Computed values

formula	symmetry	case	method	remark	transition level (+/−) above Ev [eV]	transition level (+/−) below Ec [eV]	double acceptor level (−/2−) above Ev [eV]	double acceptor level (−/2−) below Ec [eV]
tristrontium tungstate	No. 148	vanadium-for-tungsten substitution, site 3a at 0 0 0	HSE06	further charges may be stable	1.58	3.15	3.52	1.21